Compound  Symmetry  System  Functional  Remark  Relative decrease in lattice thermal conductivity κ_L at 300 K [%]  Extra thermal resistivity at T = 300 K [m K/kW]
rhombohedral ZnInGaO4 (IGZO)  R3m  Hf_Zn defect, ordered host, defect charge +2, defect density 1E20/cm³, carrier scattering of phonons omitted, direction-averaged  PBEsol (partly with r2SCAN force constants) + T-matrix and Boltzmann transport  the same calculation in r2SCAN missed its lab check on dopants that give free carriers; the defect's scattering is probably a little low; the real, disordered material conducts heat much less well; probably a little high, from the phonon mesh  21  11
GaN (gallium mononitride)  -  Ru_Ga defect, defects of charge +1 at 1×10²⁰ cm⁻³, no scattering by free electrons or holes, mean over crystal directions  HSE06 (partly with r2SCAN force constants) + T-matrix and Boltzmann transport  the same calculation in r2SCAN missed its lab check on dopants that give free carriers; the defect's scattering is probably a little low; from a small supercell, whose images affect the defect strongly  37  2.5
4H-carborundum  -  Au_Si defect, polytype 4H, Si h-site, defect charge -1, spin 2S = 2, no carrier-phonon scattering, N_def = 1×10²⁰ cm⁻³, orientational average  r2SCAN + T-matrix and Boltzmann transport  this method missed its lab check on dopants that give free carriers; the defect's scattering is probably a little low; leaves out scattering by the defect's spin or reorientation; the force constants are rough; sensitive to a small gap between the defect's levels  80  9.1
Si (elemental silicon)  -  N_Si defect, uncharged, unpaired electrons: 1, N shifted off its ideal site, 1E20 defects per cm³  PBEsol (partly with r2SCAN force constants) + T-matrix and Boltzmann transport  the same calculation in r2SCAN missed its lab check; leaves out scattering by the defect's spin or reorientation; from a small supercell, whose images affect the defect strongly; sensitive to a small gap between the defect's levels  48  7.0
α-aluminum(III) oxide  -  vanadium at the aluminum position, charge state -1, 3 unpaired electrons, free-carrier scattering neglected, defect concentration 1 × 10²⁰ cm⁻³, directionally averaged  PBEsol (partly with r2SCAN force constants) + T-matrix and Boltzmann transport  the same calculation in r2SCAN missed its lab check on dopants that give free carriers; the defect's scattering is probably a little low; leaves out scattering by the defect's spin or reorientation  12  3.8
AlN (aluminium nitride)  -  Cl_N defect, defects of charge +2 at 1×10²⁰ cm⁻³, no scattering by free electrons or holes, mean over crystal directions  PBEsol (partly with r2SCAN force constants) + T-matrix and Boltzmann transport  the same calculation in r2SCAN missed its lab check on dopants that give free carriers; the defect's scattering is probably a little low  52  3.5
InP (indium monophosphide)  -  Na_In defect, charge -2, defect conc. 1E20 cm-3, w/o free-carrier scattering  r2SCAN + T-matrix and Boltzmann transport  this method missed its lab check on dopants that give free carriers; the defect's scattering is probably a little low  70  36
zinc-blende GeSi  F-43m  Mg on Ge's site, ordered model, charge -2, no free-carrier scattering, 1e20 defects/cm³  PBEsol (partly with r2SCAN force constants) + T-matrix and Boltzmann transport  the same calculation in r2SCAN missed its lab check on dopants that give free carriers; the change in the bonds probably reaches beyond the atoms calculated; the real, disordered material conducts heat much less well  59  13
zinc-blende GaP  F-43m  As on P's site, neutral, 1e20 defects/cm³  PBEsol (partly with r2SCAN force constants) + T-matrix and Boltzmann transport  the same calculation in r2SCAN missed its lab check  38  6.3
GaAs (gallium monoarsenide)  -  Sb_Ga defect, defect conc. 1E20/cm³, charge 0  r2SCAN + T-matrix and Boltzmann transport  this method missed its lab check; rough, as its electronic state depends on the k-points  63  40
BN  F-43m  W on B's site, neutral, 1 unpaired electron, 1e20 defects/cm³  HSE06 (partly with r2SCAN force constants) + T-matrix and Boltzmann transport  the same calculation in r2SCAN missed its lab check; leaves out scattering by the defect's spin or reorientation; from a small supercell, whose images affect the defect strongly; the force constants are rough  70  2.6
corundum-type gallium sesquioxide  -  B_Ga defect, neutral charge state, relaxed off-site B, defect density 1e20 cm^-3, orientation-averaged  PBEsol (partly with r2SCAN force constants) + T-matrix and Boltzmann transport  the same calculation in r2SCAN missed its lab check; the change in the bonds probably reaches beyond the atoms calculated  15  12
GaSb (gallium(III) antimonide)  -  In_Ga defect, defect conc. 1E20/cm³, charge 0  PBEsol (partly with r2SCAN force constants) + T-matrix and Boltzmann transport  the same calculation in r2SCAN missed its lab check; the host's gap nearly or wholly closes in this functional  29  14
diamond (carbon)  -  Cu_i defect, charge +1, defect conc. 1E20 cm-3, w/o free-carrier scattering  r2SCAN + T-matrix and Boltzmann transport  this method missed its lab check on dopants that give free carriers; may not be converged in the phonon mesh; rough, as a distortion around the defect is nearly unstable  88  3.1
Ge (germanium)  -  C_Ge defect, defect conc. 1E20/cm³, charge 0  HSE06 (partly with r2SCAN force constants) + T-matrix and Boltzmann transport  the same calculation in r2SCAN missed its lab check  23  4.4
AlAs (aluminium arsenide)  -  Al vacancy, charge -3, defect conc. 1E20 cm-3, w/o free-carrier scattering  HSE06 (partly with r2SCAN force constants) + T-matrix and Boltzmann transport  the same calculation in r2SCAN missed its lab check on dopants that give free carriers; the defect's scattering is probably a little low; the change in the bonds probably reaches beyond the atoms calculated; a lower structure may have been missed; this charge state may not be the stable one  71  25
monoclinic hafnium(IV) oxide  -  Ni_i defect, defects of charge +2 at 1×10²⁰ cm⁻³, no scattering by free electrons or holes, mean over crystal directions  HSE06 (partly with r2SCAN force constants) + T-matrix and Boltzmann transport  the same calculation in r2SCAN missed its lab check on dopants that give free carriers; the defect's scattering is probably a little low; the host's anharmonic force constants fit less well than usual  13  12
MgO (magnesium monoxide)  -  Na_Mg defect, charge -1, defect conc. 1E20 cm-3, w/o free-carrier scattering  HSE06 (partly with r2SCAN force constants) + T-matrix and Boltzmann transport  the same calculation in r2SCAN missed its lab check on dopants that give free carriers; the defect's scattering is probably a little low  6.9  1.3
wurtzite BeO  P63mc  vacancy on O's site, neutral, 1e20 defects/cm³, averaged over directions  HSE06 (partly with r2SCAN force constants) + T-matrix and Boltzmann transport  the same calculation in r2SCAN missed its lab check; a lower structure may have been missed; this charge state may not be the stable one  36  1.4
AlSb (aluminium antimonide)  -  Al vacancy, charge -3, defect conc. 1E20 cm-3, w/o free-carrier scattering  HSE06 (partly with r2SCAN force constants) + T-matrix and Boltzmann transport  the same calculation in r2SCAN missed its lab check on dopants that give free carriers; the defect's scattering is probably a little low; the change in the bonds probably reaches beyond the atoms calculated; from a small supercell, whose images affect the defect strongly; a lower structure may have been missed; this charge state may not be the stable one  73  39
c-boron monoarsenide  -  Sb_B defect, 1 × 10²⁰ cm⁻³ defects in the +1 charge state, 1 unpaired electron each, excluding scattering by free carriers  PBEsol (partly with r2SCAN force constants) + T-matrix and Boltzmann transport  the same calculation in r2SCAN missed its lab check on dopants that give free carriers; leaves out scattering by the defect's spin or reorientation; from a small supercell, whose images affect the defect strongly  91  7.9
bixbyite In2O3  Ia-3  C on In's site, C2-symmetric In site, charge +1, C relaxed off the site, like an interstitial beside a vacancy, no free-carrier scattering, 1e20 defects/cm³  PBEsol (partly with r2SCAN force constants) + T-matrix and Boltzmann transport  the same calculation in r2SCAN missed its lab check on dopants that give free carriers; the defect's scattering is probably a little low; rough, as an atom is too loosely held to be harmonic  34  40